Within SCAN+rVV10, LuVN$_{2}$ (P6$_{3}$/mmc) (lattice fixed to that of LuNbN$_{2}$) (remark: doubtful: the gap is so narrow that the bands may be crossed or inverted) is found to have a computed VBM–CBM gap of 0.14 eV.
Within HSE06, Ce$_{2}$GaAl$_{4}$Si (Amm2) is found to have a near-Fermi-level density of states (DOS, window half-width ≈ 0.2 eV) of 0.686 states/eV per atom.
Mn$_{2}$Fe$_{3}$Ni$_{2}$ (I4mm) (-2% biaxial strain parallel to (110)) was studied in PBEsol (remark: doubtful: the cells may be in different spin or electronic states, so their differences needn't come from the stated change), where its spin polarisation in the vicinity of the Fermi level equals 19.87 %, its maximum site-projected spin moment equals 1.886 μ_B and its ΔE vs. the undeformed cell equals -1.808 meV atom⁻¹.
InGa2NAs2 (Imm2) was studied in r2SCAN+D3(BJ) (remark: doubtful: it includes the strain energy of another functional's geometry), where its E$_{f}$ equals -0.22 eV per atom.
Within LDA, ordered Sn$_{0.2}$Ge$_{0.8}$S$_{0.2}$Se$_{0.8}$ (R3m) is found to have a computed VBM–CBM gap of 0.43 eV.
Within r²SCAN, BaTiSe$_{3}$ (barium titanium selenide) (P3m1) is found to have an E$_{f}$ of -1.41 eV per atom.
Within MACE-MPA-0 (machine-learned potential), SrLa2SnO6 (R3) is found to have a bulk modulus B of 101 GPa.
Within SCAN+rVV10, TiMoReS$_{6}$ (Cm) (ε_[100] = +3.6%, uniaxial) is found to have a near-Fermi-level density of states (DOS, window half-width ≈ 0.2 eV) of 0.171 states/eV per atom.
Fe$_{2}$Ru$_{9}$Cu (P4/mmm) was studied in PBEsol, where its atomic volume equals 12.7 Å^3/atom.
Within MACE-MPA-0 (machine-learned potential), W2RuPt (Pmmm) is found to have an atomic volume of 15.4 Å^3/atom.
Within LDA, ScGe$_{3}$BiTe$_{6}$ (R3m) (at 2 GPa) is found to have an atomic volume of 27.1 Å^3/atom.
Within EAM (force field), Ti$_{4}$PtNiAl$_{6}$ (Imm2) (+0.5% biaxial strain parallel to (001)) is found to have an atomic volume of 16.3 Å^3/atom.
Within PET-OMat-S (machine-learned potential), Pb$_{4}$CdS$_{5}$ (Immm) is found to have an atomic volume of 25.8 Å^3/atom.
TcCl$_{6}$ (P-31m) was studied in rev-vdW-DF2, where its net magnetization equals 0.14 μB per atom.
Fe$_{5}$Pt$_{4}$Pd (Pmmm) (at 12 GPa) was studied in AM05, where its near-Fermi-level density of states (DOS, window half-width ≈ 0.2 eV) equals 0.625 states/eV per atom, its spin polarisation in the vicinity of the Fermi level equals -35.16 % and its maximum site-projected spin moment equals 2.795 μ_B.
SnGe3Se3Te (Pm) (+3.38% shear strain between [010] and [100]) was studied in GLLB-SC, where its hole conductivity effective mass (directional harmonic mean) equals 0.439 m₀.